Calculated properties

Compound, Space group, System, Functional, Result
Co5Fe3, No. 25, (010)-plane biaxial strain: -1.6%, MEAM (force field), strain energy Es 6.690 meV/atom; ⟨σ∥⟩ (tension positive) -6.132 GPa
Hf3Ti2Ga3, P63/mcm, -1.2% biaxial strain in the (0001) plane, LDA, strain energy Es 5.071 meV/atom; ⟨σ∥⟩ (tension positive) -3.969 GPa
MoWS2Se2, No. 187, (0001)-plane biaxial strain: +1.5%, PET-OMAD-S+D3(BJ) (machine-learned potential), strain energy Es 6.517 meV/atom; ⟨σ∥⟩ (tension positive) 3.881 GPa
In2Sc5YN8, No. 160, +4.5% [11-20] uniaxial strain, SevenNet-l3i5+D3(BJ) (machine-learned potential), strain energy Es 20.29 meV/atom; axial stress under uniaxial loading (tensile positive) 11.73 GPa